First-principles data

PBEsol run on Si2GeO6 (space group No. 5) finished: static dielectric constant = 5
PBE+D3(BJ) run on SnSSe (space group No. 12) finished: volume = 24 Å³ per atom
PBE run on HfSnSiGeO8 (space group No. 8) (remark: doubtful) finished: hole mass (harmonic mean over directions) = 7.050 m_e
PET-OMat-S (machine-learned potential) run on InAl2P2As (space group No. 44), (100) surface, t_film = 6.0 Å finished: surface energy = 0.7 J/m²
PBE run on wurtzite CdS (space group P63mc), Au substituting for Cd, 1 in 18 (remark: doubtful: it includes the strain energy of another functional's geometry) finished: substitution energy = 2.4 eV
PBE run on Hg2PBr (space group R3m), (11-20) surface, 6.5 Å film finished: ionization energy = 5.8 eV
PBE run on alpha-Fe, (001) surface, t_film = 8.5 Å finished: surface energy = 2.6 J/m²; vs measured: Fe (Im-3m): mean surface energy 1.95 J/m²
PBE+D4 run on cuprite-type Ag2O (space group No. 224), Vac_Ag^{×}, calculated in a cell of 48 atoms finished: theoretical gap between filled and empty levels = 0.000 eV